* Pb$_7$S$_3$SeTe$_3$ (Cm, no. 8), neutral Pb antisite on the S site (site 3 of 3), supercell of 42 atoms: DFT-r2SCAN mean outward shift of the defect site's first shell of neighbours 0.160 Å, largest shift of a host atom 0.258 Å
* Ca$_4$NBiSe (Cmcm, no. 63), neutral Bi antisite on the Se site, supercell of 28 atoms: DFT-r2SCAN mean outward shift of the defect site's first shell of neighbours 0.011 Å, largest shift of a host atom 0.055 Å
* GaIn$_5$As$_2$Sb$_4$ (P1, no. 1), neutral As antisite on the Sb site (site 4 of 4), supercell of 36 atoms: DFT-r2SCAN mean outward shift of the defect site's first shell of neighbours -0.135 Å, largest shift of a host atom 0.137 Å
* Ca2CuGa3Al4 (P-4m2), neutral Ga vacancy (5-fold site), 30-atom cell: DFT-r2SCAN mean outward shift of the defect site's first shell of neighbours -0.119 Å, largest shift of a host atom 0.220 Å
* Ti3MnFe2 (P4/mmm), neutral Fe-on-Mn antisite, 24-atom cell: DFT-PBEsol mean outward shift of the defect site's first shell of neighbours -0.001 Å, largest shift of a host atom 0.006 Å
* MnFe4Co (P3m1), neutral Mn-on-Co antisite, 54-atom cell: DFT-r2SCAN mean outward shift of the defect site's first shell of neighbours -0.009 Å, largest shift of a host atom 0.012 Å
* CrCoMgS$_4$ (Imma, no. 74), neutral Co vacancy defect, supercell of 28 atoms: DFT-PBEsol mean outward shift of the defect site's first shell of neighbours 0.268 Å, largest shift of a host atom 0.481 Å
* Ti9ZnIn2 (P4/mmm), neutral Ti vacancy (site 4 of 4), 24-atom cell: DFT-r2SCAN mean outward shift of the defect site's first shell of neighbours -0.005 Å, largest shift of a host atom 0.094 Å